formula & symmetry & system & functional & remark & result \\
\hline
In$_2$SnSe$_3$ & P2$_1$/m & cadmium on the indium site (7-fold site), with 12.5% cadmium & r2SCAN & - & lattice constant a 6.546 Å; lattice constant b 4.255 Å; lattice constant c 12.96 Å; mean distance from the doped site to its 7 nearest neighbours 3.233 Å; change in volume per atom -0.170 % \\
HfTa4Si3 & I4/mcm & (100) surface, 10.0 Å film & PET-OMat-S (machine-learned potential) & - & surface energy 2.4 J/m2 \\
(100) ZrIr$_2$In surface & I4/mmm & 8.6 Å slab & r²SCAN+D3(BJ)-ATM & - & surface energy 2.3 J/m2 \\
TaIr5Al4 & P4/mmm & Ti substituting for Ta, 1 in 4 & SevenNet-l3i5 (machine-learned potential) & - & substitution energy -0.6 eV \\
TiBrCl & Cm & - & LDA+U & doubtful: it includes the strain energy of another functional's geometry & energy of mixing from TiCl2 and TiBr2 in the R3m structure 5.265 meV/atom \\
(100) Nb$_2$WSi$_2$ surface & P4/mbm & 9.8 Å slab & r²SCAN+SOC & - & work function 4.4 eV \\
LaYOs4 & F-43m & Zr substituting for Y, 1 in 4 & PBEsol & - & substitution energy 0.1 eV \\
Sr$_4$PSbCl$_2$ & P2/m & - & PBEsol & - & volume 31 Å³/atom \\
InGa$_3$AlSb$_5$ & Cm & neutral gallium monovacancy (site 2 of 3), 30-atom supercell & optB88-vdW & doubtful: the moment doesn't fit the electron count, so bands are partly filled on this k-mesh & theoretical gap between filled and empty levels 0.000 eV \\
Mo2W6Cr & Immm & - & r2SCAN & - & density 16.15 g/cm³; mean distance to the nearest neighbour 2.691 Å; lattice constant a 3.140 Å; lattice constant b 9.393 Å; lattice constant c 9.393 Å; mean distance from Mo to its 8 nearest neighbours 2.718 Å \\
ZrFeNi$_3$Pd & R3m & - & EAM (force field) & - & elastic Debye temperature 378.6 K \\
ferrous niobate (FeNb$_2$O$_6$) & C2/m & (010) face, 3.7 Å slab & r2SCAN & - & ionization potential 4.4 eV \\